Computed values

r2SCAN+rVV10 run on Si(110) with a full top-site H termination (one H per top Si atom) after adsorbing 4.8 HF per nm², 1.25 nm² surface cell (remark: a rebuilt layer, which a real surface needn't reach) finished: mean Bader charge (added H bonded to 1 Si) = -0.67 e, mean H-Si bond length (added H bonded to 1 Si) = 1.484 Å
r2SCAN+rVV10 run on bare Al(111) following sulfur adsorption, 3.6 × 10¹⁴ cm⁻² S added, 0.83 nm² surface cell finished: mean Bader charge (added S bonded to 3 Al, in an fcc hollow) = -1.65 e, mean S-Al bond length (added S bonded to 3 Al, in an fcc hollow) = 2.327 Å